Calculated properties

NdAuPb (P6<sub>3</sub>/mmc) / r2SCAN / absorptive part of the interband relative permittivity at 0.5 eV 35 / absorptive part of the interband relative permittivity at 0.75 eV 62 / absorptive part of the interband relative permittivity at 1 eV 38 / absorptive part of the interband relative permittivity at 1.25 eV 30 / absorptive part of the interband relative permittivity at 1.5 eV 28 / absorptive part of the interband relative permittivity at 2 eV 17
Sr<sub>2</sub>Pt<sub>2</sub>Cd (Immm) / r2SCAN / absorptive part of the interband relative permittivity at 3 eV 7.8 / absorptive part of the interband relative permittivity at 5 eV 5.1